Computed values

[PBE] (010)-oriented Pd2Zn surface [#62], 6.3 Å thick film: surface energy per unit area = 1.3 J/m^2
[revTPSS] rutile GeO2 [P42/mnm], (001) surface, 5.8 Å film (remark: doubtful: it includes the strain energy of another functional's geometry): surface energy per unit area = 1.5 J/m^2
[LDA] (110)-oriented half-Heusler LuPtBi surface, 9.2 Å thick film (remark: doubtful: the gap is so narrow that the bands may be crossed or inverted): calculated E_g^dir = 0.148 eV
[revPBE+D3(BJ)] Si2GeN4 [P21/m]: calculated band gap = 3.7 eV
[SevenNet-l3i5 (machine-learned potential)] K2WBr2Cl4 [#139]: formation energy per atom = -1.3 eV per atom
[PBEsol] ordered In0.5Ga0.5P [#166], oxygen atom occupying a phosphorus lattice site, 1 out of 14 (remark: doubtful: it includes the strain energy of another functional's geometry): ΔE_sub = -2.3 eV
[PW91] WMo2Si6 [#21] (remark: doubtful: it includes the strain energy of another functional's geometry): formation energy per atom = -0.4 eV per atom
[PBEsol] collapsed tetragonal CaFe2As2, neutral calcium vacancy, 25 atoms/cell: average DOS within approximately ±0.4 eV of the Fermi level = 0.677 states/eV per atom
[PBE] Au3AgIn [P3m1]: average DOS within approximately ±0.2 eV of the Fermi level = 0.333 states/eV per atom
[r2SCAN] Ga6P5As [#156], selenium atom occupying a phosphorus lattice site (site 1 of 5), 1 out of 15 (remark: doubtful: it includes the strain energy of another functional's geometry): ΔE_sub = 1.0 eV
[PBEsol] ordered GaSe0.125S0.875, 2D form (remark: doubtful): IP = 6.2 eV
[r2SCAN] PtPdSi2 [#99], germanium atom occupying a silicon lattice site (next to 4 Pd and 2 Pt), 1 out of 16: average DOS within approximately ±0.4 eV of the Fermi level = 0.210 states/eV per atom
[vdW-DF-C09] ordered Sn0.5Si0.5STe0.75Se0.25, 2D form (remark: doubtful): electron work function = 4.8 eV
[PBEsol+D3(BJ)] Bi3SbSe3Te3 [#6], 2D form, 2L: CBM depth below vacuum = 4.8 eV
[LDA] (11-20)-oriented Ge3C surface [#160], 5.4 Å thick film: average nearest-neighbor distance = 2.073 angstrom, separation of the film's two opposite outermost atomic planes = 4.740 angstrom, shortest nearest-neighbor distance = 1.890 angstrom
[LDA] Cr2Se2Te [#160], 2D form, 1 layer thick (remark: doubtful): IP = 5.4 eV
[PBEsol] IrCuAl4 [R-3m], neutral H interstitial, 24-atom cell: average DOS within approximately ±0.4 eV of the Fermi level = 0.358 states/eV per atom
[PET-OMat-S (machine-learned potential)] ZrTi2TaVN5 [#44]: maximum zone-centre phonon frequency ω_max of the modelled cell = 580.6 1/cm
[LDA] Si4GeC3 [#215], nitrogen atom occupying a germanium lattice site, 1 out of 4 (remark: doubtful: it includes the strain energy of another functional's geometry): ΔE_sub = -5.2 eV
[MACE-MPA-0 (machine-learned potential)] AuAgIn [R3m]: lowest zone-centre optic mode frequency (negative when imaginary) = 59.88 1/cm
[r2SCAN] Zr2Mo2C3Si [#186]: average DOS within approximately ±0.4 eV of the Fermi level = 0.360 states/eV per atom
[optB88-vdW] HfTe2 [#12]: average DOS within approximately ±0.4 eV of the Fermi level = 0.219 states/eV per atom
[r2SCAN] MgO, neutral interstitial fluorine atom, 54 atoms/cell: displacement d_max of the most displaced host atom = 0.797 angstrom
[r2SCAN] (100)-oriented TaWMoSi6 surface [#42], 6.8 Å thick film: surface energy per unit area = 2.3 J/m^2